| compound | space group | method | volume [Å³/atom] |
|---|---|---|---|
| PdAuCoSn2 | P3m1 | BLYP | 20 |